F occupying the oxygen site in underdense a-InGaZnO4 (ρ = 5.53 g cm⁻³), O site with Ga–O = 1.81 Å, Zn–O = 1.92 Å and In–O = 2.13 Å before defect formation by HISS (remark: a learned potential made the glass; not checked against measurements; one site in one model) → (+/-) thermodynamic transition level below the conduction band edge -0.02 eV
nitrogen incorporated in place of oxygen in an amorphous oxide of In, Ga and Zn in the atomic ratio 3:2:1, 3-fold O site, pre-defect bonds to In of 2.08/2.13/2.27 Å by HSE06 (relaxed in HSE06) (remark: a learned potential made the glass; not checked against measurements, and a related check on crystals missed; the RPA puts such levels lower in energy; one site in one model) → (+/-) thermodynamic transition level below the conduction band edge 0.78 eV
H interstitial in amorphous In-Ga-Zn-O (In:Ga:Zn = 4:1:1), mean value over samples by DD-PBE0 (remark: a learned potential made the glass; not checked against measurements) → (+1/-1) transition level below the conduction band minimum (most stable site for each charge state, hydride only for charge -1) -0.77 eV
interstitial O2 molecule in amorphous In-Ga-Zn oxide (In:Ga:Zn = 5:1:6), at a site beside a void where it rests at charge 0 as a triplet O2 molecule, with O bonded to Zn at 2.33 Å, and O bonded to In at 2.56 Å by HISS (remark: a learned potential made the glass; not checked against measurements, and a related check on crystals missed; one site in one model; includes a lasting rearrangement of the glass) → (0/-) thermodynamic transition level below the conduction band edge 1.12 eV, (-/2-) thermodynamic transition level below the conduction band edge 0.91 eV
N_O in amorphous In-Ga oxide (In:Ga = 2:1), on O site, pre-defect bond distances to Ga/In/In = 1.85/2.07/2.11 Å by DD-PBE0 (remark: a learned potential made the glass; not checked against measurements, and a related check on crystals missed; one site in one model; may include the glass's own relaxation) → (+/-) thermodynamic transition level below the conduction band edge 1.19 eV, (+/-) thermodynamic transition level above the valence band edge 2.10 eV
interstitial O in amorphous In-Ga oxide (In:Ga = 1:5), at a site where it rests at charge 0 as a peroxide ion, with O bonded to Ga at 1.88 Å, In at 2.13 Å, and O bonded to Ga at 1.86 Å by DD-PBE0 (remark: a learned potential made the glass; not checked against measurements, and a related check on crystals missed; a single hole may be bound too weakly; one site in one model; includes a lasting rearrangement of the glass) → (-/2-) thermodynamic transition level below the conduction band edge 2.20 eV, (-/2-) thermodynamic transition level above the valence band edge 2.13 eV